First-principles data

Sc$_5$O$_2$ (C2/c, No. 15) by DFT (r2SCAN) => crystal density 3.64 g cm⁻³, signed distance to the hull of all other phases (positive above) 47 meV atom⁻¹, cohesive energy of the solid 5.48 eV/atom, N(E$_F$) 0.17 per eV per atom
Zn$_3$Al$_2$ (R$\bar{3}$m, No. 166) by DFT (r2SCAN) => crystal density 5.50 g cm⁻³, signed distance to the hull of all other phases (positive above) 28 meV atom⁻¹, cohesive energy of the solid 2.29 eV/atom, N(E$_F$) 0.26 per eV per atom
BaSnS$_3$ (P2$_1$/c, No. 14) by r2SCAN+rVV10 => crystal density 4.03 g cm⁻³, signed distance to the hull of all other phases (positive above) 42 meV atom⁻¹, cohesive energy of the solid 4.32 eV/atom; vs experiment: BaSnS3 (monoclinic): density = 4.14 g/cm³ (experimental)
BaTa2Nb2O6 (P4/mmm) by DFT (r2SCAN) => crystal density 9.05 g cm⁻³, signed distance to the hull of all other phases (positive above) 10 meV atom⁻¹, cohesive energy of the solid 7.03 eV/atom, N(E$_F$) 0.18 per eV per atom
wurtzite InSb by DFT (r2SCAN) => crystal density 5.58 g cm⁻³, signed distance to the hull of all other phases (positive above) 10 meV atom⁻¹, cohesive energy of the solid 2.71 eV/atom; vs experiment: InSb (F-43m): cohesive energy = 2.78 eV per atom (enthalpy of atomisation); InSb (zincblende, F-43m): density = 5780 kg/m³ (298 K)
benitoite-type SnBaSi₃O₉ by DFT (r2SCAN) => crystal density 4.12 g cm⁻³, signed distance to the hull of all other phases (positive above) -28 meV atom⁻¹, cohesive energy of the solid 6.07 eV/atom
AsSe$_2$ (C2, No. 5) by r2SCAN+D4 => crystal density 4.78 g cm⁻³, signed distance to the hull of all other phases (positive above) 15 meV atom⁻¹
Ti$_6$N (P$\bar{3}$1m, No. 162) by DFT (r2SCAN) => crystal density 4.65 g cm⁻³, signed distance to the hull of all other phases (positive above) 22 meV atom⁻¹, cohesive energy of the solid 5.30 eV/atom, N(E$_F$) 0.75 per eV per atom
PbAl2O4 (Ama2) by DFT (r2SCAN) => crystal density 5.42 g cm⁻³, signed distance to the hull of all other phases (positive above) 6 meV atom⁻¹, cohesive energy of the solid 5.77 eV/atom; vs experiment: PbAl2O4 (P21): density = 5640 kg/m³
Zr$_5$CuBi$_3$ (P6$_3$/mcm, No. 193) by r2SCAN+rVV10 => crystal density 9.77 g cm⁻³, signed distance to the hull of all other phases (positive above) -70 meV atom⁻¹, cohesive energy of the solid 5.14 eV/atom, N(E$_F$) 0.49 per eV per atom
La$_2$AlGe$_6$ (P$\bar{3}$m1, No. 164), non-spin-polarized by DFT (r2SCAN) => crystal density 6.41 g cm⁻³, cohesive energy of the solid 4.24 eV/atom, N(E$_F$) 0.468 per eV per atom
MnFe$_2$Co$_3$ (P4/mmm, No. 123) by DFT (r2SCAN) => crystal density 8.25 g cm⁻³, signed distance to the hull of all other phases (positive above) 2 meV atom⁻¹, cohesive energy of the solid 4.68 eV/atom, N(E$_F$) 0.15 per eV per atom
Hf2S (P63/mmc) by DFT (r2SCAN) => crystal density 11.11 g cm⁻³, signed distance to the hull of all other phases (positive above) -44 meV atom⁻¹, cohesive energy of the solid 6.40 eV/atom, N(E$_F$) 0.37 per eV per atom; vs experiment: density = 11 g/cm³ (x-ray)
KBaHg6 (Amm2) by DFT (r2SCAN) => crystal density 9.53 g cm⁻³, signed distance to the hull of all other phases (positive above) 14 meV atom⁻¹, cohesive energy of the solid 1.08 eV/atom, N(E$_F$) 0.50 per eV per atom
Hf2NiGa3 (R-3m) by DFT (r2SCAN) => crystal density 11.00 g cm⁻³, signed distance to the hull of all other phases (positive above) 68 meV atom⁻¹, cohesive energy of the solid 4.84 eV/atom, N(E$_F$) 0.28 per eV per atom
zinc-blende GaBi by r2SCAN+rVV10 => crystal density 7.34 g cm⁻³, signed distance to the hull of all other phases (positive above) 5 meV atom⁻¹, cohesive energy of the solid 2.78 eV/atom, N(E$_F$) 0.05 per eV per atom
ScHf$_5$ (P$\bar{6}$2m, No. 189) by DFT (r2SCAN) => crystal density 11.56 g cm⁻³, signed distance to the hull of all other phases (positive above) -1 meV atom⁻¹, cohesive energy of the solid 6.03 eV/atom, N(E$_F$) 0.60 per eV per atom
V6Ga2H (P-4m2) by DFT (r2SCAN) => crystal density 6.48 g cm⁻³, signed distance to the hull of all other phases (positive above) 25 meV atom⁻¹, cohesive energy of the solid 4.27 eV/atom, N(E$_F$) 0.71 per eV per atom
BaTaO$_3$ (Pm$\bar{3}$m, No. 221) by DFT (PBEsol) => crystal density 9.02 g cm⁻³, signed distance to the hull of all other phases (positive above) 0 meV atom⁻¹, N(E$_F$) 0.23 per eV per atom
InN (F$\bar{4}$3m, No. 216) by DFT (r2SCAN) => crystal density 6.85 g cm⁻³, signed distance to the hull of all other phases (positive above) 13 meV atom⁻¹, cohesive energy of the solid 3.68 eV/atom, N(E$_F$) 0.00 per eV per atom; vs experiment: density = 6.97 g/cm³ (cubic, X-ray); InN (P63mc): cohesive energy = 3.86 eV per atom (heats of formation)
PrPd₂As₂ (I4/mmm, no. 139) by DFT (r2SCAN) => crystal density 8.68 g cm⁻³, signed distance to the hull of all other phases (positive above) 28 meV atom⁻¹, N(E$_F$) 0.28 per eV per atom
stannite Cu2HgSiTe4 (I-42m) by r2SCAN+rVV10 => crystal density 6.53 g cm⁻³, signed distance to the hull of all other phases (positive above) 0 meV atom⁻¹, cohesive energy of the solid 3.11 eV/atom; vs experiment: density = 6.5416 g/cm³ (tetragonal, calculated from X-ray cell)
CaCd(CO$_3$)$_2$ (R$\bar{3}$, No. 148) by DFT (r2SCAN) => crystal density 3.81 g cm⁻³, signed distance to the hull of all other phases (positive above) 0 meV atom⁻¹, cohesive energy of the solid 5.51 eV/atom
CaTaB$_4$ (Pbam, No. 55) by DFT (r2SCAN) => crystal density 6.62 g cm⁻³, signed distance to the hull of all other phases (positive above) 171 meV atom⁻¹, cohesive energy of the solid 6.22 eV/atom, N(E$_F$) 0.31 per eV per atom